Computed values

When AgMg2InS4 [I-42m] is calculated with GW (G0W0@r²SCAN), the calculated energy band gap is 3.26 eV.
We ran DFT (r2SCAN) on Ce2ZrTiN5 [Cmc21] and found that its calculated energy band gap is 0.00 eV.